Computed values

PBEsol predicts that PbSn2ZnS4 (Cm) has a direction-averaged hole mass mh (harmonic mean) of 0.370 mₑ, a polycrystalline shear modulus in the Voigt-Reuss-Hill approximation of 18.16 GPa, an aggregate Young's modulus Y (VRH) of 46.53 GPa, a Poisson's ratio (Voigt–Reuss–Hill average) of 0.281 and a longitudinal wave speed cL in a polycrystal of 3.287 km/s.
r²SCAN predicts that orthorhombic NbLuO4 (Cmcm) (remark: doubtful) has a direction-averaged hole mass mh (harmonic mean) of 2.150 mₑ.